DFT results

formula & space group & case & functional & remark & result \\
\hline
NbSiC$_2$ & R3m & - & GGA-PBE & - & lattice parameter a 3.208 Å; lattice constant c 16.69 Å \\
AgZr$_2$ & I4/mmm & (001) facet, film 18.2 angstroms in thickness & GGA-PBE & - & near-Fermi-level density of states (DOS, window half-width ≈ 0.2 eV) 1.097 states/eV per atom \\
GaAl$_3$Te$_2$SeS & P3m1 & - & r2SCAN+rVV10 & doubtful: it includes the strain energy of another functional's geometry & E$_f$ -0.6 eV/atom \\
B1 zinc(II) oxide & - & (001) facet, film 19.2 angstroms in thickness & GGA-PBE & doubtful: it includes the strain energy of another functional's geometry & specific surface energy 0.5 J/m2 \\